With PBEsol, we obtain for tetragonal Fe12Ga2GeSi in I4/mmm a V/N of 11.1 Å3/atom.

With r2SCAN+D3(BJ), we obtain for monoclinic SSc6Se5 in C2/m a computed electronic band gap of 0.00 eV.

With BEEF-vdW, we obtain for the (010) surface of Ru2CuAl3 in Cmmm (18.7 Å film) a γ_surf of 2.07 J/m².

Calculations on orthorhombic C5Ge3Pb4Si4 in Imm2 with LDA (remark: doubtful: it includes the strain energy of another functional's geometry) yield an enthalpy of mixing ΔH_mix from the Amm2 end members PbSiGe2 and PbSiC2 of 72.10 meV/atom.

With PBEsol, we obtain for a neutral Zn interstitial in Cd3Zn2SSe4 in Cm (30-atom cell, from the pure elements) a defect formation enthalpy ΔH_f of 1.98 eV.

With HISS, we obtain for a (001)-oriented surface of orthorhombic In2O5V in Cmcm (d_slab = 15.4 Å) an electron affinity of 4.72 eV.

Calculations on a bismuth substitutional on germanium (Bi_Ge) in monoclinic GePdS3 in C2/m (sublattice concentration 1/6) with DD-r2SCANH (remark: doubtful) yield a computed widest band gap in the vicinity of the Fermi level of 1.087 eV.

Calculations on a (100)-oriented surface of tetragonal ClHgTl in P4/nmm (d_slab = 4.4 Å) with HSE06 yield a computed electronic band gap of 3.34 eV.

Calculations on a (111)-oriented surface of cubic Ir3Mn in Pm-3m (d_slab = 8.7 Å) with r2SCAN+rVV10 yield an electron work function of 5.20 eV.

Calculations on neutral antisite titanium on the cobalt sublattice (Ti_Co) (next to 10 Co and 2 Ti) in tetragonal Co8Ti in I4/mmm (periodic cell with 27 atoms) with r2SCAN (remark: doubtful) yield an average outward relaxation of the first-neighbor shell around the defect of 0.046 Å and a maximum atomic displacement in the host lattice of 0.120 Å.

With HSE06, we obtain for tetragonal GeMoSi in I4mm a computed electronic band gap of 0.00 eV.

With r2SCAN+D3(BJ), we obtain for a copper substitutional on tin (Cu_Sn) in trigonal Nb2S8SnZr in P3m1 (sublattice concentration 1/4) an a of 3.504 Å, a cell length c of 23.33 Å, a ⟨d⟩ from the doped site to its 6 NNs of 2.405 Å and a per-atom volume change ΔV/V_0 of -1.863 %.

Calculations on a bismuth substitutional on zirconium (Bi_Zr) in monoclinic O6PbSr2Zr in P2_1/c (sublattice concentration 1/4) with PBEsol (remark: doubtful: the moment doesn't fit the electron count, so bands are partly filled on this k-mesh) yield a net μ_spin per cell of 0.778 μ_B and a largest single-site spin moment (m_max) of 0.094 μ_B.

Calculations on a lead substitutional on tin (Pb_Sn) in hexagonal BiRbSn in P6_3mc (sublattice concentration 1/8) with PBEsol yield a ΔE_sub of 0.12 eV.

Calculations on Hf substituting for V in MgCu2V2O8 in C2/m (1 in 4) with PBEsol (remark: not the ground state) yield a density of states within about 0.4 eV of the Fermi energy of 0.194 states/eV per atom, a spin polarization near E_F of 45.51 %, a net μ_spin per cell of 3 μ_B and a largest single-site spin moment (m_max) of 0.512 μ_B.

With r2SCAN, we obtain for NiCo2Pt in P3m1 a density of states within about 0.4 eV of the Fermi energy of 0.825 states/eV per atom, a spin polarization near E_F of -68.71 % and a largest single-site spin moment (m_max) of 1.947 μ_B.

Calculations on monoclinic AlNbO4 in C2/c with HSEsol yield a computed minimum direct band gap of 4.449 eV and a hole conductivity effective mass (directional harmonic mean) of 1.048 m_0.

With rev-vdW-DF2, we obtain for Mg substituting for In in InSiTe3 in P-31m (1 in 6) (remark: doubtful) a ΔE_sub of -0.72 eV.

Calculations on the (100) surface of CaY2As2 in P4/mbm (7.8 Å film) with HSE06 yield a computed minimum direct band gap of 0.353 eV.

Calculations on Sn substituting for Cu in orthorhombic CuGeO3 in Pmma (1 in 6) with HSE06 (remark: not the ground state; doubtful: it includes the strain energy of another functional's geometry) yield a ΔE_sub of 2.00 eV.

Calculations on CsYMnBr6 in P312 with LDA+U+SOC yield an effective mass of electrons of 0.61 m_0.

With r2SCAN+rVV10+SOC, we obtain for tetragonal AuBi2Y in P4/mmm a density of states within about 0.4 eV of the Fermi energy of 0.469 states/eV per atom.

Calculations on a tellurium substitutional on selenium (Te_Se) (site 3 of 3) in orthorhombic Cu2Se4SiZn in Pmn2_1 (sublattice concentration 1/16) with r2SCAN yield an a of 7.792 Å, a lattice constant b of 6.803 Å, a cell length c of 6.477 Å, a ⟨d⟩ from the doped site to its 4 NNs of 2.550 Å and a per-atom volume change ΔV/V_0 of 1.563 %.

Calculations on neutral antisite vanadium on the copper sublattice in quadruple perovskite AgCu3O12V4 (periodic cell with 40 atoms) with r2SCAN (remark: doubtful: the cells may be in different spin or electronic states, so their differences needn't come from the stated change) yield a density of states within about 0.4 eV of the Fermi energy of 0.300 states/eV per atom.